Task: estimate the DFT-PBEsol result for W_6/SiO2(101) (α-cristobalite, 2.4 OSiMe3 nm⁻², 2.4 OH nm⁻²) (most stable structure located, not reacted with the substrate) (remark: the same calculation in r2SCAN+rVV10 missed its lab check; may include a change of the surface itself; an atom lies within the surface; rests on an intact structure that is metastable against reacting with the surface).
Answer: energy per atom relative to the bulk metal 3.59 eV, binding energy per atom against free atoms (positive if bound) 5.55 eV and energy to split into adsorbed clusters of 4 and 2 atoms 7.54 eV

Task: estimate the DFT-PBEsol result for the band of the symmetric Mo-C stretch of C bonded to three Mo and O (one mode per cell) at the reacting site after the step W(CO)6 → W(CO)5* + CO* on adsorbate-free Mo(110) (computational cell 1.1 nm² in area) (remark: such values missed their lab check in r2SCAN+rVV10; the product may have lower forms).
Answer: harmonic wavenumber 530 cm-1

Task: estimate the rev-vdW-DF2 result for bilayer WSSe with the Se–Se interface (S–W–Se/Se–W–S) and AbA BcB stacking (compressive normal stress of 4 GPa across the layers, letters run bottom to top, capital letters denote anions) (remark: not checked against measurements; sensitive to the choice of valence shells).
Answer: interlayer spacing between the facing atomic planes 2.893 Å

Task: estimate the ωB97X-D3(BJ) result for the gas-phase reaction MoH2Cp2 + Si(NH2)(OSiH3)3 → MoH(NH2)Cp2 + SiH(OSiH3)3 (second reactant: a molecular model of an amino group on oxide; surface modeled: silicon oxynitride).
Answer: Mo-H distance (reacting bond in the first reactant) 1.67 Å, Mo-H Mayer bond order (reacting bond in the first reactant) 0.84, Hirshfeld charge on the Mo in the first reactant 0.35 e, Si-N distance (reacting bond in the second reactant) 1.70 Å, Si-N Mayer bond order (reacting bond in the second reactant) 1.31 and Hirshfeld charge on the Si at the reaction site in the second reactant 0.58 e

Task: estimate the PBE0-D3(BJ)/SMD//B3LYP-D4 result for the aqueous reaction Si(NH2)3-NH2 + F⁻ (Si–N cleavage, SiN_x cluster model) (+1 explicit H2O, [etchant] = 1 M, associative route) (remark: this method missed its lab check; with so few waters the separated reactants lie too high, so the etchant seems too reactive).
Answer: Gibbs energy of the reactant complex relative to the separated reactants (25 °C) 16.5 kJ/mol, Gibbs energy of the first transition state relative to the separated reactants (Si-F forms, 25 °C) 54.8 kJ/mol, Gibbs energy of the first intermediate relative to the separated reactants (adduct, 25 °C) 30.9 kJ/mol, Gibbs energy of the second transition state relative to the separated reactants (H transfer, 25 °C) 29.4 kJ/mol, Gibbs energy of the second intermediate relative to the separated reactants (adduct, 25 °C) 31.0 kJ/mol and Gibbs energy of the third transition state relative to the separated reactants (Si-N breaks, 25 °C) 64.4 kJ/mol

Q: What does DFT-PBEsol give for volume diffusion of gold in copper (remark: the same calculation in r2SCAN missed its lab check)?
A: The activation energy including any defect formation is 1.93 eV.

Q: What does DFT (r2SCAN) give for an O atom (bonded to 4 In; to 4 In and 1 Ga without the defect; 3.20 Å from the defect) at an O vacancy (charge +2; the missing O was bonded to 1 In and 2 Ga; nearest metals Ga at 2.6 Å, In at 2.7 Å, In at 2.9 Å, Ga at 2.9 Å and Ga at 3.5 Å) in a-In-Ga-O (cation ratio In:Ga = 2:1) (remark: such values missed their lab check; a learned potential made the glass; includes a lasting rearrangement of the glass)?
A: The quadrupole coupling C_Q of ¹⁷O is 1.64 MHz and the field-gradient asymmetry η is 0.74.

Q: What does LAK on r²SCAN geometries give for an O atom (bonded to 4 In at 2.12 to 2.27 Å) (the lower in coupling of 2 such) in a-In–Ga–Zn–O with cation ratio In:Ga:Zn = 10:1:1 (pristine, quenched model 7) (remark: such values missed their lab check; a learned potential made the glass)?
A: The quadrupole coupling C_Q of ¹⁷O is -2.57 MHz.

Task: estimate the r²SCAN+rVV10 result for the etch step (*Ge)2GeF2 + H2O(g) → (*Ge)GeF2(OH) + *GeH (H2O breaking the Ge-Ge back bond; once the site has reacted with 1 HF) on H-Ge(111) surface with each top Ge atom singly terminated (simulation box with 1.25 nm² in-plane area).
Answer: change in the cell's outward dipole (at the transition state, from the surface before the step) 0.19 e Å, Hirshfeld charge of the reacting O atom (at the transition state) -0.18 e, Hirshfeld charge of the reacting H atom (at the transition state) 0.03 e and change in the cell's outward dipole (with the products adsorbed, from the surface before the step) 0.10 e Å

Q: What does hybrid DFT (HSE06) give for H in an interstitial position in amorphous In-Ga-Sn-Zn oxide (In:Ga:Sn:Zn = 2:1:1:2) (simulation cell of 145 atoms, sample ID 4, Fermi level at the conduction band bottom, energies vs. ½H2) (remark: a learned potential made the glass; the activation energy is too high, to judge by measurements on In-Ga-Zn oxides)?
A: The lowest formation energy plus long-range migration barrier (charge +1) is 0.05 eV.

Q: What does HSE06 ΔSCF on r²SCAN+rVV10 geometries give for a C atom (in C5H7O2; bonded to 3 H and C; one of 2 alike) of reacted acetylacetone (enol) (split into C5H7O2 (on Hf) and H (on N)) on HfO2(001) (monoclinic, aminated, 3.8 bridging NH2 + 3.8 bridging OH per nm²) (surface concentration Γ = 0.95 nm⁻²) (remark: not checked against measurements; the surface is metastable, as it has a lower form; other products may be lower)?
A: The core-level C 1s binding-energy shift (relative to C bonded to 3 H and C in gaseous Hacac, a mean over 2 such atoms) is -0.99 eV.

Task: estimate the r²SCAN on r²SCAN+rVV10 geometries result for reacted XeF2 (split into Xe (with no bond to the surface) and 2 × F (on Ti)) on (111)-oriented TiN with one NH on every N site of the next growth layer (surface concentration Γ = 1.08 nm⁻²) (remark: an idealized termination; other products may be lower).
Answer: work function with the adsorbate 3.95 eV

Q: What does r²SCAN+rVV10 give for the etch step (*Si)3SiBr + H2O(g) → (*Si)2SiBr(OH) + *SiH (H2O breaking the Si-Si back bond) on H-Si(111) surface with each top Si atom singly terminated (simulation box with 1.15 nm² in-plane area)?
A: The zero-point correction to the adsorption energy before reaction is 0.04 eV and the zero-point correction to the reaction energy (from the separated reactants to the product) is 0.02 eV.

Task: estimate the LAK on r²SCAN geometries result for a Ga atom (bonded to 4 O; 1.97 Å from the defect) at an O vacancy with two H 3.4 and 5.8 Å away (charge +2; as one H on metal and a hydroxyl; the missing O was bonded to 2 Ga and 1 Zn; the metals nearest to the vacant site are Ga at 1.7 Å, Ga at 2.0 Å, Zn at 2.2 Å, Ga at 3.3 Å and Zn at 3.4 Å) in a-Ga-Zn-O (cation ratio Ga:Zn = 2:1) (remark: such values missed their lab check; a learned potential made the glass; includes a lasting rearrangement of the glass).
Answer: quadrupole coupling C_Q of ⁷¹Ga -17.1 MHz

Task: estimate the optB88-vdW//rev-vdW-DF2 result for CH3CHI adsorbed on Ru(0001) precovered with 3.1 Me-amd per nm² (1.59 nm² cell, Me-amd: N,N'-dimethylacetamidinate) (remark: the same calculation in rev-vdW-DF2 missed its lab check on clean surfaces).
Answer: formation energy (against CH4(g), HI(g) and H2(g)) 2.59 eV

Q: What does hybrid DFT (HSE06) give for the complex formed by B substituting for Al and Ga substituting for Al in wurtzite aluminium nitride (#186) (charge +1, spin 1/2, about C1 symmetry, nucleus: N with 4 Al at 1.87 to 1.90 Å, 2.9 Å from the atom with the most spin, the lower in isotropic coupling's size of 2 such)?
A: The net p spin on the atom (in its PAW sphere) is 0.028 electrons.